- H loss from Ta(NH)F3* to give TaNF3* and H* on the N-terminated (10-11) facet of epsilon-TaN: rev-vdW-DF2 (remark: this method puts whole depositions too far uphill) ΔEr (each adsorbed species calculated separately) -0.79 eV
- LaCl3 (10-10), reaction La* + 3 Cl* → La vacancy + LaCl3(g) at a top La atom (originally bonded to 8 Cl), simulation cell with a 1.96 nm² cross-section parallel to the surface: ωB97M-V//r2SCAN+rVV10 (remark: not checked against measurements) E_des of the etch product 5.44 eV
- perovskite LaAlO3, (001) film at -3% biaxial strain, space group I4/mcm: r2SCAN+rVV10 (remark: not checked against measurements) fraction of O character at the top of the valence band 0.96, proportion of the conduction band edge derived from lanthanum states 0.90, proportion of the conduction band edge derived from oxygen states 0.10
- initially clean wurtzite ZnO (10-10) with 1.5 O per nm² replaced by F at 2 F per O, simulation cell with a 1.34 nm² cross-section parallel to the surface: HSE06//r2SCAN+rVV10 E_VBM − E_vac of the slab -7.18 eV, LUMO energy of the slab with respect to the vacuum level -4.62 eV
- Ta(NtBu)(NEt2)3 adsorbed on bare W(110), coverage 0.67 per nm², intact: r2SCAN+rVV10 shortest bond from adsorbate Ta to surface W 2.94 Å, shortest bond from adsorbate C to surface W 2.68 Å, shortest bond from adsorbate N to surface W 2.09 Å, shortest bond from adsorbate H to surface W 2.12 Å, largest-magnitude change in Ta-N bond length on adsorption (signed) 0.174 Å, largest-magnitude change in C-N bond length on adsorption (signed) 0.052 Å
- isolated Cu adatom at a close-packed step edge of Ir(100): transition-state theory on r2SCAN+rVV10 (remark: this method missed its lab check on barriers) rate constant k(25 °C) per path for hops along the step's lower edge 270 s⁻¹, rate constant k(100 °C) per path for hops along the step's lower edge 32000 s⁻¹, rate constant k(250 °C) per path for hops along the step's lower edge 7.6e+06 s⁻¹, rate constant k(400 °C) per path for hops along the step's lower edge 1.6e+08 s⁻¹
- SiGe (F-43m) with 6.25% of the Si atoms replaced by In (1.5×10²¹ cm⁻³), periodically doped ordered alloy, neutral impurities, r2SCAN cell parameters from before doping, excluding SOC: TASK on r2SCAN geometries (remark: not checked against measurements) depth of the Fermi level below the VBM 0.440 eV, EC − EF 1.366 eV
- aqueous reaction of HCl with NbO(OH)2-NHNbO(OH)2 (a model cluster for the oxidised surface of niobium nitride) that breaks the Nb–N bond, route starting with metal binding of the new group, in 1 M pre-associated etchant with 3 extra explicit solvent waters: ωB97M-V/SMD//B3LYP-D4 (remark: this method missed its lab check; no saddle was found, so a constrained structure stands in for it; includes the metal's uptake of water; the metal may hold too few waters; forms with a further bridge, which can be much lower, were left out) ΔE_elec of the Nb–N bond-breaking transition state TS2 vs. separated reactants -129.9 kJ/mol